First-principles data

r²SCAN gives a neutral N_i center in WC-type niobium(III) nitride (space group P-6m2) (in-plane strain: -0.5% biaxial, plane: (0001), cell size: 36 atoms, μ_Nb at the Nb-rich limit) a defect formation energy of 6.8 eV.

GGA-PBEsol predicts that monoclinic Zn3Hg2TeS2Se2 (space group Pm) (remark: doubtful: it includes the strain energy of another functional's geometry) has an energy of formation of -0.4 eV/atom.

rSCAN gives rhombohedral Al4NiCoRu2 (space group R-3m) (remark: doubtful) a density of states within about 0.4 eV of the Fermi level of 0.203 states/eV per atom.

r²SCAN predicts that Ga7As3PSb3 (space group P1) has a calculated widest gap near the Fermi level of 0.772 eV and a calculated gap between filled and empty levels of 0.772 eV.

r²SCAN predicts that the (11-20) surface of RbO3Br (space group R3m) (6.1 Å film) has an electron affinity of 1.9 eV.

GGA-PBE gives a neutral V_Al center (site 2 of 2) in trigonal Al2GaSb3 (space group P3m1) (24-atom cell, chemical potentials of the pure elements) (remark: doubtful) a defect formation energy of 2.2 eV.

When undoped AlP (F-43m) is measured, the band gap is 2.4 eV (300 K). RPBE predicts that an In_Al center in zinc blende aluminum monophosphide (space group F-43m) (substitution level 1/16) has a calculated widest gap near the Fermi level of 1.756 eV and a calculated gap between filled and empty levels of 1.756 eV.

GGA-PBEsol predicts that orthorhombic MoWTa2Si8 (space group Cmm2) has a volume of 14 Å³/atom.